Calculated properties

cubic BiPdTe (P2_13, no. 198) was studied in r2SCAN+rVV10, where its slope of ω(P) for the highest-energy phonon equals 4.4 cm-1/GPa, its γi of the highest-frequency mode equals 2.30, its smallest Gruneisen parameter of phonon modes at 50 cm-1 and above equals -0.2 and its bulk modulus B equals 85 GPa.

orthorhombic LaAuO3 (Pbcm, no. 57) was studied in r2SCAN meta-GGA, where its slope of ω(P) for the highest-energy phonon equals 4.1 cm-1/GPa, its γi of the highest-frequency mode equals 0.69, its smallest Gruneisen parameter of phonon modes at 50 cm-1 and above equals 0.1 and its bulk modulus B equals 111 GPa.

CaGe2O5 (Pbam) was studied in r2SCAN meta-GGA, where its slope of ω(P) for the highest-energy phonon equals 7.2 cm-1/GPa, its γi of the highest-frequency mode equals 1.47, its smallest Gruneisen parameter of phonon modes at 50 cm-1 and above equals 0.4 and its bulk modulus B equals 162 GPa.

Within r2SCAN+rVV10, triclinic AsTeS2 (P1, no. 1) is found to have a slope of ω(P) for the highest-energy phonon of -5.5 cm-1/GPa, a γi of the highest-frequency mode of -0.12, a smallest Gruneisen parameter of phonon modes at 50 cm-1 and above of -0.9 and a bulk modulus B of 7.9 GPa.

tetragonal Ti2ON (P4/mmm, no. 123) was studied in r2SCAN meta-GGA, where its slope of ω(P) for the highest-energy phonon equals 3.3 cm-1/GPa, its γi of the highest-frequency mode equals 1.50, its smallest Gruneisen parameter of phonon modes at 50 cm-1 and above equals 0.62 and its bulk modulus B equals 243 GPa.

monoclinic tantalum diarsenide (C2/m, no. 12) was studied in r2SCAN meta-GGA, where its slope of ω(P) for the highest-energy phonon equals 3.6 cm-1/GPa, its γi of the highest-frequency mode equals 1.84, its smallest Gruneisen parameter of phonon modes at 50 cm-1 and above equals 0.4 and its bulk modulus B equals 142 GPa.

triclinic Cs2LiNbS4 (P-1, no. 2) was studied in r2SCAN+rVV10, where its slope of ω(P) for the highest-energy phonon equals 7.3 cm-1/GPa, its γi of the highest-frequency mode equals 0.31, its smallest Gruneisen parameter of phonon modes at 50 cm-1 and above equals 0.0 and its bulk modulus B equals 20 GPa.

Within r2SCAN meta-GGA, Heusler Co2ZrSn (Fm-3m) is found to have a slope of ω(P) for the highest-energy phonon of 2.6 cm-1/GPa, a γi of the highest-frequency mode of 1.97, a smallest Gruneisen parameter of phonon modes at 50 cm-1 and above of 1.89 and a bulk modulus B of 161 GPa.

trigonal BiMnSbO6 (P-31c, no. 163) was studied in r2SCAN+U, where its slope of ω(P) for the highest-energy phonon equals 4.5 cm-1/GPa, its γi of the highest-frequency mode equals 0.98, its smallest Gruneisen parameter of phonon modes at 50 cm-1 and above equals -0.82 and its bulk modulus B equals 149 GPa.

Within r2SCAN meta-GGA, monoclinic Mg2TaN3 (C2/m, no. 12) is found to have a slope of ω(P) for the highest-energy phonon of 3.3 cm-1/GPa, a γi of the highest-frequency mode of 0.91, a smallest Gruneisen parameter of phonon modes at 50 cm-1 and above of 0.91 and a bulk modulus B of 199 GPa.

tetragonal AgAl3As2Se2 (P-4m2, no. 115) was studied in r2SCAN meta-GGA, where its slope of ω(P) for the highest-energy phonon equals 5.5 cm-1/GPa, its γi of the highest-frequency mode equals 0.91, its smallest Gruneisen parameter of phonon modes at 50 cm-1 and above equals -0.8 and its bulk modulus B equals 66 GPa.

Within r2SCAN meta-GGA, hexagonal Nb5N6 (P6_3/mcm, no. 193) is found to have a slope of ω(P) for the highest-energy phonon of 3.7 cm-1/GPa, a γi of the highest-frequency mode of 1.60, a smallest Gruneisen parameter of phonon modes at 50 cm-1 and above of 0.92 and a bulk modulus B of 287 GPa.